Simulation summary

1. LaH2I [P-3m1]: N12-SX calculated lowest direct bandgap 3.466 eV, hole effective mass (harmonic mean over directions) 0.942 m0